{"formula": "gas-phase reaction ZnEt2 + NH3 → ZnEt(NH2) + C2H6", "xc": "transition-state theory on ωB97M-V//PBE0-D3(BJ)", "remark": "not checked against measurements; the barrier from the reactants' complex may be much higher", "log10 of the pseudo-first-order rate constant in s⁻¹ at 100 Pa of co-reactant and 200 °C": -9.4, "log10 of the pseudo-first-order rate constant in s⁻¹ at 100 Pa of co-reactant and 300 °C": -7.3, "log10 of the pseudo-first-order rate constant in s⁻¹ at 100 Pa of co-reactant and 400 °C": -5.8}
{"formula": "OSG (SiCOH) with one methyl group per Si atom (modeled as Si₂₂C₂₂O₃₃H₆₆)", "case": "reaction Si-O + HF → Si-F + H-O of one molecule with one Si-O bond, for one representative 1.62 Å Si–O bond, attacked Si coordinated by 3 O and 1 C, leaving O by 2 Si, Si–O–Si angle 150°", "xc": "r²SCAN on r²SCAN+rVV10 geometries", "remark": "the same calculation in r2SCAN+rVV10 missed its lab check on reaction energies; the glass is a bond-switching model", "Δ_rE relative to the infinitely separated molecule and glass, negative if exoergic [eV]": -0.41}
{"formula": "amorphous InGaZnO₄ cooled from the melt at 3 K/ps", "case": "O atom (bonded to 2 In and 2 Ga; 3.24 Å from the defect) at an O vacancy (charge +2; the missing O was bonded to 3 In; nearest metals In at 2.2 Å, In at 2.3 Å, In at 2.4 Å, Zn at 2.8 Å and Ga at 3.4 Å)", "xc": "LAK on r²SCAN geometries", "remark": "such values missed their lab check; a learned potential made the glass; includes a lasting rearrangement of the glass", "¹⁷O C_Q [MHz]": -1.86}
{"formula": "Si-I", "case": "carbon–oxygen defect pair (Cᵢ–Oᵢ), charge 0, Cs symmetry, local vibrational mode: the highest of 5", "xc": "RPBE at r²SCAN's lattice", "harmonic vibrational frequency (64-site supercell, single k-point) [cm-1]": 1112}